Simulation summary

[DFT (r2SCAN)] LaScPt2Ga (I-4m2): electrons per atom (filled shells, Pt 5d) = 8.9, band centre from the Fermi level (filled shells, Pt 5d) = -3.74 eV, electrons per atom (filled shells, Ga 4s) = 1.3, band centre from the Fermi level (filled shells, Ga 4s) = -6.81 eV, electrons per atom (filled shells, Ga 4p) = 2.4, band centre from the Fermi level (filled shells, Ga 4p) = -3.05 eV
[r2SCAN+rVV10] KMnNpSe3 (P21/m): electrons per atom (filled shells, K 3p) = 6.0, band centre from the valence band top (filled shells, K 3p) = -14.57 eV, electrons per atom (filled shells, Mn 3d) = 5.4, band centre from the valence band top (filled shells, Mn 3d) = -3.68 eV, electrons per atom (filled shells, Np 6d) = 2.0, electrons per atom (filled shells, Np 5f) = 4.2
[DFT (r2SCAN)] Na2UTiN4 (P2/m): electrons per atom (filled shells, N 2p) = 4.0, band centre from the valence band top (filled shells, N 2p) = -2.60 eV
[DFT (r2SCAN)] PdAuZn4 (C2/m): electrons per atom (filled shells, Pd 4d) = 9.6, band centre from the Fermi level (filled shells, Pd 4d) = -3.21 eV, electrons per atom (filled shells, Au 5d) = 9.8, band centre from the Fermi level (filled shells, Au 5d) = -5.15 eV, electrons per atom (filled shells, Zn 3d) = 10, band centre from the Fermi level (filled shells, Zn 3d) = -7.56 eV